Computed values

At the r²SCAN level, Pd₅Sc₆ in Cmmm shows a calculated VBM–CBM gap of 0.00 eV.
According to r2SCAN+U, Al₃CrO₈Zn₂ in R-3m has a shear modulus μ of 104 GPa, a Young modulus of 268 GPa, a Poisson's ratio (μ) of 0.29, a ρ_calc of 4.82 g cm⁻³, a bulk modulus B of 208 GPa and a universal anisotropic index of 0.58.
According to r²SCAN, delafossite silver indium oxide has an in-plane (ab) hole effective mass of 1.2 m_e and a m_h* (∥ c) of 1.7 m_e.
According to r²SCAN, MgPt4Zn2Ge in P4/mmm has a free-carrier plasma energy without interband screening of 6.57 eV, a smallest principal value of unscreened ħω_p of 6.04 eV, a lowest plasmon energy ħω_pl of 15.76 eV, a LSPR quality factor −ε′/ε″ (λ = 633 nm) of 0.23, a solar absorptance at zero transmittance of 38 % and a daylight transmission at 10 nm thickness of 33 %.
At the r2SCAN+U level, Rb3CeBr6 in P21/c shows an average Rb Bader charge of 0.86 e, an average Ce Bader charge of 2.00 e and an average Br Bader charge of -0.77 e.
At the r2SCAN+rVV10 shifted to the HSE06 gap level, Br₅CaCsRb₂ in Immm shows a direct absorption edge (α = 1 μm⁻¹) of 5.41 eV, a calculated energy difference ΔE (absorption onset minus band gap) of 0.24 eV, a direct absorption edge (α = 10 μm⁻¹) of 6.37 eV, a linear absorption coefficient (direct transitions, 589 nm) of 0.00 per μm and an ideal solar cell efficiency for a 0.5 μm thick absorber with direct absorption only of 0.0 %.
At the r²SCAN level, Ag₂CuF₆In in P2₁/c shows a formation energy of -1.80 eV per atom.
At the r²SCAN level, AlLa₃MnSe₇ in P6₃ shows an asymptotic Curie temperature of -332 K and a slowest spin-wave velocity v_sw of 1.3 km s⁻¹.